Calculated properties

bare Ag(111), ordered monolayer of the carboxylic acid C12H24O3 (R-COOH → RCOO* + ½ H2, R = 11-hydroxyundecyl)
functional: rev-vdW-DF2
remark: not checked against measurements; a small difference, which magnifies errors
differential reaction energy per molecule from 3.97 to 4.63 molecules/nm² (negative = favorable): -0.9 eV
differential reaction energy per molecule from 4.63 to 5.56 molecules/nm² (negative = favorable): -1.9 eV

clean iridium (111) surface, ordered monolayer of C6H6O (R-OH → RO* + ½ H2, R = phenyl)
functional: r2SCAN+rVV10 on rev-vdW-DF2 geometries
remark: not checked against measurements; a thicker slab probably binds a little more strongly; a small difference, which magnifies errors; at one density or more, a ring has leant over, and binds through its carbons
differential reaction energy per molecule from 3.93 to 4.49 molecules/nm² (negative = favorable): 4.5 eV